DFT results

We ran CCSD(T)//ωB97X-D3(BJ) on the gas-phase reaction e + GaCl2Br → GaClBr + Cl⁺ + 2e (remark: not checked against measurements) and found that its thermochemical threshold Eth(0 K) is 17.02 eV. We ran r²SCAN-D4//ωB97X-D3(BJ) on the gas-phase ion-pair formation e⁻ + Ru(Me-amd)2(CO)2 → Ru(Me-amd)2(CO)⁻ (rearranged) + CO⁺ + e⁻ (Me-amd: N,N'-dimethylacetamidinato) (remark: not checked against measurements) and found that its thermochemical threshold Eth(0 K) is 15.00 eV. When the gas-phase dissociative electron attachment e⁻ + Ru(CO)3(PMe3) → Ru(CO)3⁻ + PMe3 is calculated with PBE0-D3(BJ)//ωB97X-D3(BJ) (remark: not checked against measurements), the thermochemical threshold Eth(0 K) is 0.42 eV. We ran B2GP-PLYP-D3(BJ)//ωB97X-D3(BJ) on electron-impact ion-pair formation from gas-phase ZnH(SH) yielding ZnH⁺ and SH⁻ (remark: not checked against measurements) and found that its thermochemical threshold Eth(0 K) is 9.30 eV. When the gas-phase dissociative ionization e⁻ + AlMe2(NSi2H6) → AlMe(NSi2H6)⁺ (rearranged) + CH3 + 2 e⁻ is calculated with B2GP-PLYP-D3(BJ)//ωB97X-D3(BJ) (remark: not checked against measurements), the thermochemical threshold Eth(0 K) is 9.58 eV. When the gas-phase dissociative ionization e⁻ + NiCl2(OMe2) → NiCl2⁺ + Me2O + 2 e⁻ is calculated with B2GP-PLYP-D3(BJ)//ωB97X-D3(BJ) (remark: not checked against measurements; a ground state's spin is unsure), the thermochemical threshold Eth(0 K) is 12.43 eV. We ran PBE0-D3(BJ)//ωB97X-D3(BJ) on the electron-impact fragmentation of CFI2 gas into the cation CFI⁺ and the atomic anion I⁻ (remark: not checked against measurements) and found that its thermochemical threshold Eth(0 K) is 7.86 eV. When the gas-phase dissociative ionization e⁻ + MoClI → MoCl + I⁺ + 2 e⁻ is calculated with PBE0-D3(BJ)//ωB97X-D3(BJ) (remark: not checked against measurements; includes a large, rough spin-orbit shift), the thermochemical threshold Eth(0 K) is 13.02 eV. We ran B2GP-PLYP-D3(BJ)//ωB97X-D3(BJ) on the gas-phase dissociative ionization e⁻ + RhFCl → RhCl + F⁺ + 2 e⁻ (remark: not checked against measurements) and found that its thermochemical threshold Eth(0 K) is 21.27 eV. When the gas-phase reaction e + C6F6 → C6F5 + F⁺ + 2e (parent molecule: hexafluorobenzene) is calculated with B2GP-PLYP-D3(BJ)//ωB97X-D3(BJ) (remark: this method's mean absolute error is over its lab check's limit), the thermochemical threshold Eth(0 K) is 22.58 eV. We ran PBE0-D3(BJ)//ωB97X-D3(BJ) on the gas-phase ion-pair formation e⁻ + GeHEt2 → GeEt2⁺ + H⁻ + e⁻ (remark: not checked against measurements) and found that its thermochemical threshold Eth(0 K) is 9.18 eV. We ran PBE0-D3(BJ)//ωB97X-D3(BJ) on dissociative electron attachment to gas-phase SbClBr2 yielding SbBr2⁻ + Cl (remark: not checked against measurements; a ground state's spin is unsure) and found that its thermochemical threshold Eth(0 K) is 1.31 eV. When the gas-phase dissociative ionization e⁻ + FeH → Fe + H⁺ + 2 e⁻ is calculated with r²SCAN-D4//ωB97X-D3(BJ) (remark: not checked against measurements), the thermochemical threshold Eth(0 K) is 15.91 eV. We ran B2GP-PLYP-D3(BJ)//ωB97X-D3(BJ) on the gas-phase dissociative ionization e⁻ + Se(NH2)(NEtMe) → Se(NH2)⁺ + NEtMe + 2 e⁻ (remark: not checked against measurements) and found that its thermochemical threshold Eth(0 K) is 10.47 eV. We ran ωB97M-V//ωB97X-D3(BJ) on the gas-phase dissociative ionization e⁻ + CF3C≡CH → CF2CCH⁺ + F + 2 e⁻ (parent molecule: 3,3,3-trifluoropropyne) and found that its thermochemical threshold Eth(0 K) is 13.10 eV. We ran ωB97M-V//ωB97X-D3(BJ) on the gas-phase dissociative ionization e⁻ + MoHCl → MoCl + H⁺ + 2 e⁻ (remark: not checked against measurements) and found that its thermochemical threshold Eth(0 K) is 15.93 eV. We ran PBE0-D3(BJ)//ωB97X-D3(BJ) on the gas-phase dissociative ionization e⁻ + SiH3(StBu) → SiH3⁺ + StBu + 2 e⁻ (remark: not checked against measurements) and found that its thermochemical threshold Eth(0 K) is 11.74 eV. When the gas-phase ion-pair formation e⁻ + InH(NMe3) → In(NMe3)⁺ + H⁻ + e⁻ is calculated with ωB97M-V//ωB97X-D3(BJ) (remark: not checked against measurements), the thermochemical threshold Eth(0 K) is 6.63 eV. When the gas-phase dissociative ionization e⁻ + SiCl3(dmp) → SiCl2(dmp)⁺ + Cl + 2 e⁻ (dmp: 3-dimethylaminopropyl) is calculated with r²SCAN-D4//ωB97X-D3(BJ) (remark: not checked against measurements), the thermochemical threshold Eth(0 K) is 9.09 eV. When the gas-phase ion-pair formation e⁻ + SiH3(OEt) → SiH2(OEt)⁺ + H⁻ + e⁻ is calculated with B2GP-PLYP-D3(BJ)//ωB97X-D3(BJ) (remark: not checked against measurements), the thermochemical threshold Eth(0 K) is 10.15 eV. We ran CCSD(T)//ωB97X-D3(BJ) on electron-impact cracking of GeH3I gas to GeH2I⁺ + H + 2e⁻ (remark: not checked against measurements) and found that its thermochemical threshold Eth(0 K) is 11.14 eV. We ran r²SCAN-D4//ωB97X-D3(BJ) on the gas-phase dissociative electron attachment e⁻ + CHClBr2 → CHClBr + Br⁻ (remark: not checked against measurements) and found that its thermochemical threshold Eth(0 K) is -0.95 eV. When formation of the C2H4⁺ fragment ion via e⁻ + Cu(C2H4) → Cu + C2H4⁺ + 2e⁻ in the gas phase is calculated with r²SCAN-D4//ωB97X-D3(BJ) (remark: not checked against measurements), the thermochemical threshold Eth(0 K) is 10.62 eV. When the gas-phase dissociative ionization e⁻ + SnMe(vinyl) → SnMe + C2H3⁺ + 2 e⁻ is calculated with CCSD(T)//ωB97X-D3(BJ) (remark: not checked against measurements), the thermochemical threshold Eth(0 K) is 11.42 eV.